Within r2SCAN (VASP), Ge_C at the (0001) double Shockley stacking fault (2SSF) of type (6,2) in SiC in No. 186 (4H polytype, Zhdanov symbol read towards the Si-terminated face, charge state q = 0) is found to have a relaxation volume far from the fault of 16.5 Å3. Be(Si) in diamond cubic Si in No. 227 (most favourable atomic arrangement for each defect charge) was studied in DD-r2SCAN, where its relaxation volume in charge state -2 with the Fermi level at the valence band maximum equals -7.3 Å3, its relaxation volume at charge -2, Fermi level at the bottom of the conduction band equals -1.8 Å3, its slope of defect formation energy vs. (001) biaxial tensile strain, charge state -2, Fermi level at VBM equals 57 meV/% and its linear coefficient of E_f(ε) for uniaxial stress in the [110] direction, ε > 0 in tension, charge state -2, ε_F at the VBM equals 27 meV/%.